1. tetragonal Co2(AsO4)Cl (space group P4/nmm): r2SCAN magnetic moment per atom 0.00 μB/atom
2. triclinic Co2P3O10 (space group P-1): r²SCAN+U+rVV10 magnetic moment per atom 0.00 μB/atom
3. Ag3F5 (space group C2/m): r2SCAN (remark: the magnetic order is undecided) magnetic moment per atom 0.12 μB/atom
4. tetragonal DyV2Ga4 (space group I4/mmm): r2SCAN (remark: 4f moments left out) magnetic moment per atom 0.00 μB/atom
5. orthorhombic Gd2Ni2Al (space group Immm): r2SCAN (remark: the magnetic order is undecided) magnetic moment per atom 0.00 μB/atom
6. cubic cesium hexachloroplumbate(IV) (space group Fm-3m): r²SCAN+rVV10 magnetic moment per atom 0.00 μB/atom
7. monoclinic CaCrF5 (space group C2/c): r²SCANh magnetic moment per atom 0.00 μB/atom
8. trigonal Au4In3Sn2Sb (space group P3m1): r²SCAN+rVV10 magnetic moment per atom 0.00 μB/atom